Formula, Space group, Method, Result
tetragonal La6GaSn, #123, r²SCAN, reflectance at a wavelength of 450 nm 59 %; reflectance at a wavelength of 550 nm 64 %; reflectance at a wavelength of 633 nm 64 %; reflectance at a wavelength of 650 nm 64 %
monoclinic LiTlBaCl4, #11, r2SCAN+rVV10, computed Eg (direct) 5.07 eV; computed fundamental gap including spin–orbit effects 4.56 eV
tetragonal Ca2Pd4Sn3Sb, #115, r²SCAN, width of the hyperbolic frequency range 0.00 eV; average interband ε₂ between 800 and 2500 nm 38
monoclinic Cs2Sn2Se2S, #12, r2SCAN+rVV10, Cs-site Vzz -7.00 ×10²¹ V/m²; asymmetry parameter of the electric field gradient at Cs 0.82; Cs NQCC (absolute value) 0.580 MHz; max. NQR freq. (Cs) 0.115 MHz; Sn-site Vzz -8.17 ×10²¹ V/m²; asymmetry parameter of the electric field gradient at Sn 0.16
triclinic K3ZnF6, #2, HSE06, largest unsigned sphere-projected magnetic moment among zinc sites 0.33 μB; largest unsigned sphere-projected magnetic moment among fluorine sites 0.20 μB
tetragonal Sc2ZnGa8, #123, r²SCAN, DOS at EF 0.36 per eV per atom
Ti3Ta2Mo3, Immm, r²SCAN, heat of formation -0.04 eV/atom
Pd2PtAl3, P4/mmm, r²SCAN, small-sphere absorption in water over the 400–700 nm range 31 μm²/μm³; small-sphere absorption in water over the 700–1350 nm range 1.5 μm²/μm³
trigonal Sr3FeSn2O9, #164, r²SCAN, mean combined spin moment of each Fe atom and the polarization it induces 3.98 μB
tetragonal KCrBrCl2, #123, r2SCAN+U+rVV10, average interband ε₂ between 800 and 2500 nm 3.4
monoclinic La5Rh2O12, #12, r2SCAN shifted to the HSE06 gap, "computed absorption edge offset above Eg 0.06 eV; direct optical absorption onset E_onset at 10 μm⁻¹ 0.80 eV; coefficient of direct absorption for 589 nm light 14 per μm; ideal solar cell efficiency η (thickness L = 0.5 μm, direct absorption) 19.5 %"
monoclinic Y3ReO8, #14, r²SCAN, density of states effective mass for electrons 3.1 m_0; effective DOS Nc (T = 300 K) 1.4e+20 cm⁻³; energy separation between the two lowest conduction bands 0.04 eV; effective mass of holes 10 m_0; mh* (DOS) 11 m_0; effective valence band density of states (300 K) 9e+20 cm⁻³
tetragonal La2Ni4InSb3, #115, r²SCAN, real dielectric function ε1(633 nm) 2.2; dielectric loss factor ε″ at 633 nm wavelength 16
monoclinic C14H20N2NaO2P, #9, r2SCAN+rVV10, Na-site Vzz 1.40 ×10²¹ V/m²; asymmetry parameter of the electric field gradient at Na 0.16; Na NQCC (absolute value) 3.53 MHz; max. NQR freq. (Na) 1.77 MHz; P-site Vzz -12.0 ×10²¹ V/m²; asymmetry parameter of the electric field gradient at P 0.23
monoclinic LiTl2CrBr6, #14, r2SCAN+U+rVV10, Tl 6s PDOS per atom integrated over occupied states 2.0; normalized first moment of the occupied Tl 6s projected density of states about the VBM -3.30 eV; Tl 6p PDOS per atom integrated over occupied states 0.8; Cr 3d PDOS per atom integrated over occupied states 4.5; normalized first moment of the occupied Cr 3d projected density of states about the VBM -2.56 eV; Br 4p PDOS per atom integrated over occupied states 5.4
monoclinic Rb3Y2PuSe6, #12, r2SCAN+rVV10, magnetic moment on the plutonium atom 4.83 μB